Simulation summary

DD-RSH-CAM gives Sb on Hf's site in HfZrO4 [P21] (an ordered alloy) a distance between Sb and its nearest neighbor O in the +1 charge state of 1.94 angstrom, an off-centre displacement of the Sb atom at charge +1 of 0.21 angstrom, a distance between Sb and its nearest neighbor O in the -1 charge state of 2.03 angstrom and an off-centre displacement of the Sb atom at charge -1 of 0.21 angstrom.
DD-RSH-CAM predicts that W-site Sb in tungstia [P21/c] (remark: this charge state isn't settled) has a distance between Sb and its nearest neighbor O in the -2 charge state of 1.87 angstrom and an off-centre displacement of the Sb atom at charge -2 of 0.13 angstrom.
DD-RSH-CAM gives Zr-site Sb in lead zirconate titanate 50/50 [R3m] (remark: this charge state isn't settled) a distance between Sb and its nearest neighbor O in the +1 charge state of 1.94 angstrom, an off-centre displacement of the Sb atom at charge +1 of 0.19 angstrom, a distance between Sb and its nearest neighbor O in the -1 charge state of 1.97 angstrom and an off-centre displacement of the Sb atom at charge -1 of 0.32 angstrom.
DD-RSH-CAM predicts that Sb on Ba's site in tetragonal BaTiO3 [P4mm] (remark: the perfect host is probably unstable at 0 K; this charge state isn't settled) has a distance between Sb and its nearest neighbor O in the +3 charge state of 1.97 angstrom, an off-centre displacement of the Sb atom at charge +3 of 0.97 angstrom, a distance between Sb and its nearest neighbor O in the +1 charge state of 2.10 angstrom and an off-centre displacement of the Sb atom at charge +1 of 0.77 angstrom.
DD-RSH-CAM gives Sr-site Sb in cubic strontium titanium trioxide [Pm-3m] (remark: this charge state isn't settled) a distance between Sb and its nearest neighbor O in the +3 charge state of 2.02 angstrom, an off-centre displacement of the Sb atom at charge +3 of 0.69 angstrom, a distance between Sb and its nearest neighbor O in the +1 charge state of 2.09 angstrom and an off-centre displacement of the Sb atom at charge +1 of 0.72 angstrom.
DD-RSH-CAM predicts that Sn-site Sb in rutile tin(IV) oxide has a distance between Sb and its nearest neighbor O in the +1 charge state of 1.99 angstrom and an off-centre displacement of the Sb atom at charge +1 of 0.00 angstrom.
HSE predicts that Si-site Sb in hafnium(IV) silicate [I41/amd] (remark: this charge state isn't settled) has a distance between Sb and its nearest neighbor O in the +1 charge state of 1.82 angstrom, an off-centre displacement of the Sb atom at charge +1 of 0.00 angstrom, a distance between Sb and its nearest neighbor O in the 0 charge state of 1.90 angstrom, an off-centre displacement of the Sb atom at charge 0 of 0.36 angstrom, a distance between Sb and its nearest neighbor O in the -1 charge state of 1.97 angstrom and an off-centre displacement of the Sb atom at charge -1 of 0.53 angstrom.
DD-RSH-CAM predicts that Al-site Sb in alpha-aluminum(III) oxide has a distance between Sb and its nearest neighbor O in the -2 charge state of 2.07 angstrom, an off-centre displacement of the Sb atom at charge -2 of 0.78 angstrom, a distance between Sb and its nearest neighbor O in the -4 charge state of 2.05 angstrom and an off-centre displacement of the Sb atom at charge -4 of 0.99 angstrom.
HSE gives La-site Sb in rhombohedral perovskite lanthanum aluminium oxide a distance between Sb and its nearest neighbor O in the +2 charge state of 2.04 angstrom, an off-centre displacement of the Sb atom at charge +2 of 0.65 angstrom, a distance between Sb and its nearest neighbor O in the 0 charge state of 2.20 angstrom and an off-centre displacement of the Sb atom at charge 0 of 0.53 angstrom.
HSE gives Sb on Ta's site in ferroelectric LiTaO3 [R3c] a distance between Sb and its nearest neighbor O in the +2 charge state of 1.89 angstrom, an off-centre displacement of the Sb atom at charge +2 of 0.18 angstrom, a distance between Sb and its nearest neighbor O in the 0 charge state of 1.95 angstrom, an off-centre displacement of the Sb atom at charge 0 of 0.05 angstrom, a distance between Sb and its nearest neighbor O in the -2 charge state of 2.15 angstrom and an off-centre displacement of the Sb atom at charge -2 of 0.04 angstrom.
DD-RSH-CAM predicts that Ce-site Sb in ceria (ceric oxide) [Fm-3m] (remark: this charge state isn't settled) has a distance between Sb and its nearest neighbor O in the +1 charge state of 1.92 angstrom, an off-centre displacement of the Sb atom at charge +1 of 0.16 angstrom, a distance between Sb and its nearest neighbor O in the -1 charge state of 2.05 angstrom and an off-centre displacement of the Sb atom at charge -1 of 0.29 angstrom.
r²SCAN predicts that Cu-site Sb in cuprite (red copper oxide) has a distance between Sb and its nearest neighbor O in the -1 charge state of 2.25 angstrom, an off-centre displacement of the Sb atom at charge -1 of 0.49 angstrom, a distance between Sb and its nearest neighbor O in the -2 charge state of 2.29 angstrom and an off-centre displacement of the Sb atom at charge -2 of 0.52 angstrom.
DD-RSH-CAM gives Y-site Sb in trigonal yttrium oxide fluoride a distance between Sb and its nearest neighbor O in the +2 charge state of 1.89 angstrom, an off-centre displacement of the Sb atom at charge +2 of 0.26 angstrom, a distance between Sb and its nearest neighbor O in the 0 charge state of 1.98 angstrom and an off-centre displacement of the Sb atom at charge 0 of 0.24 angstrom.